{"formula": "monoclinic ZrO2", "sg": "P21/c", "case": "Al on Zr's site, charge 0, spin 1/2, about C1 symmetry, nucleus: Zr with 7 O at 2.04 to 2.30 Å, 4.77 Å from the atom with the most spin", "xc": "r2SCAN on HSE06 geometries", "remark": "a lower, rearranged state exists", "e²qQ/h (⁹¹Zr) [MHz]": -28.0, "integrated spin magnetization in the atom's Voronoi volume [electrons]": 0.001}
{"formula": "HfZrO4", "sg": "Pc", "case": "F on O's site, polar orthorhombic phase, Hf and Zr in alternate (001) planes, charge 0, spin 1/2, on the O site with 1 Hf and 2 Zr at a mean 2.11 Å, about C1 symmetry, nucleus: Zr with 6 O at 2.11 to 2.39 Å and 1 F at 2.20 Å, with the most spin", "xc": "PBEsol on HSE06 geometries", "remark": "not checked against measurements", "e²qQ/h (⁹¹Zr) [MHz]": 23.8}